Computed values

When Sr2AgAuCu2Si4 [No. 21] is calculated with HSE (remark: without LO-TO splitting), the highest phonon wavenumber at q = 0 (without LO–TO splitting) is 386 cm-1.
When Pb4MgS5 [No. 166] (on the lattice of Pb4CdS5) is calculated with HSE (remark: without LO-TO splitting), the highest phonon wavenumber at q = 0 (without LO–TO splitting) is 280 cm-1.